Calculated properties

surface step Sc(CH3NCH2)(ads) → Sc(ads) + CH3NCH2(ads) on Al3Sc(111) with mixed Al/Sc termination by RPBE//rev-vdW-DF2 (remark: the saddle is mainly another motion than the bond's breaking) => forward barrier Ea,fwd, referenced to the adsorbed reactant 1.08 eV